DFT results

Formula	Space group	Case	Theory	Remark	Result
BaZn<sub>2</sub>SiSn	I4mm	-	r2SCAN+SOC	-	density of states within about 0.2 eV of the Fermi energy 0.206 states/eV per atom
TiCu	P2<sub>1</sub>/m	in the unit cell of TiPt	DFT-HSE06	-	density of states within about 0.2 eV of the Fermi energy 0.593 states/eV per atom; spin polarisation of the electronic states near the Fermi level -2.95 %; highest spin moment of any atom 1.043 μB
TaMoCo6	P-6m2	on the lattice of TaMoRh6	PBEsol+SOC	doubtful	density of states within about 0.2 eV of the Fermi energy 1.019 states/eV per atom; highest spin moment of any atom 0.688 μB; maximum on-site orbital magnetic moment (absolute value) 0.040 μB
SrPt<sub>3</sub>Tl<sub>2</sub>	P6/mmm	-	optB88-vdW	-	density of states within about 0.2 eV of the Fermi energy 0.301 states/eV per atom
Cr<sub>5</sub>S<sub>4</sub>	I4/m	in the unit cell of V<sub>5</sub>S<sub>4</sub>	DFT-PBEsol	-	density of states within about 0.2 eV of the Fermi energy 1.102 states/eV per atom; spin polarisation of the electronic states near the Fermi level 23.87 %; highest spin moment of any atom 0.493 μB
AlSc<sub>2</sub>In	Pmmm	-	DFT-r2SCAN	-	density of states within about 0.2 eV of the Fermi energy 0.788 states/eV per atom; mean Fermi speed 2.977 10⁵ m/s; Drude ħω_p (rms average over x, y and z) 3.595 eV; product of resistivity and electron mean free path, averaged over directions 16.05 10⁻¹⁶ Ω m²
Pt<sub>5</sub>Ag	P4/mmm	-	vdW-DF-C09	-	density of states within about 0.2 eV of the Fermi energy 1.449 states/eV per atom
Rb<sub>2</sub>PdF<sub>5</sub>	P4/mmm	+1.2% isotropic strain within the (100) plane	BLYP	-	density of states within about 0.2 eV of the Fermi energy 0.072 states/eV per atom
Sr<sub>5</sub>Al	R32	-	MS-B86bl	doubtful: the average over energy may be far from the value at the Fermi level itself, and can even change the other way	density of states within about 0.2 eV of the Fermi energy 1.171 states/eV per atom
Mg<sub>3</sub>Ir<sub>2</sub>PdIn<sub>3</sub>	P-62m	-	WC	-	density of states within about 0.2 eV of the Fermi energy 0.425 states/eV per atom
InAuSb<sub>2</sub>	Cmmm	-	DFT-PBEsol	-	density of states within about 0.2 eV of the Fermi energy 0.541 states/eV per atom; VRH shear modulus G 15.17 GPa; VRH Young's modulus 41.58 GPa; Drude ħω_p (rms average over x, y and z) 7.076 eV; product of resistivity and electron mean free path, averaged over directions 9.767 10⁻¹⁶ Ω m²; ν (Hill average) 0.370
CaLaAuCu	Amm2	-	DFT-HSE06	-	density of states within about 0.2 eV of the Fermi energy 0.626 states/eV per atom; mean Fermi speed 4.351 10⁵ m/s
GeSi8C	R3m	-	DFT-HSE06	-	density of states within about 0.2 eV of the Fermi energy 0.022 states/eV per atom
Pd<sub>3</sub>InC	Pm-3m	-	DFT-PBEsol	-	density of states within about 0.2 eV of the Fermi energy 0.374 states/eV per atom
Zn<sub>2</sub>NH	R-3m	-	vdW-DF3-opt1	-	density of states within about 0.2 eV of the Fermi energy 0.177 states/eV per atom; mean Fermi speed 3.815 10⁵ m/s
Ca<sub>2</sub>NiPtGa	Imm2	P = 6 GPa	DFT-r2SCAN	-	density of states within about 0.2 eV of the Fermi energy 0.466 states/eV per atom